According to optB86b-vdW, a bilayer of GaSe-type Ga2SeTe (Se-Ga-Ga-Te from the bottom) midway between AbbA BccB and AbbA CaaC stacking (stacking written from the bottom layer up, anion sites capitalized) (remark: not checked against measurements) has an electrostatic potential jump from the vacuum below to the vacuum above of 667.1 mV.